DFT results

- KScRu2O6 [No. 44], Bi_Ru, 1 in every 6 substituted: r2SCAN lattice parameter a 5.684 angstrom, b 7.701 angstrom, unit-cell parameter c 5.480 angstrom, average nearest-neighbor distance at the 6-coordinate dopant site 2.258 angstrom, ΔV_atom/V_atom 5.629 %